Calculated properties

Task: estimate the HSE06 result for CsKSSb2SeTe2 (P1, triclinic).
Answer: ΔE_f -0.7 eV/atom

Task: estimate the HSE06 result for CaFeOS (P21) (+2.4% biaxial strain in the (100) plane).
Answer: highest zone-center phonon frequency of the computed cell 566.4 1/cm, max. atomic spin moment m_s 3.352 Bohr magnetons, ΔE vs. the undeformed cell 8.631 meV per atom and half-trace of the in-plane stress tensor (compression negative) 3.194 GPa

Task: estimate the MACE-MPA-0 (machine-learned potential) result for Pt5Ti (Cmmm, orthorhombic) (remark: without LO-TO splitting).
Answer: top zone-centre optical mode 211 1/cm

Q: What does r²SCAN give for Hg7Se6Te (R3m) (at 2 GPa)?
A: The softest optical mode frequency at q = 0 (negative if unstable) is 10.64 1/cm.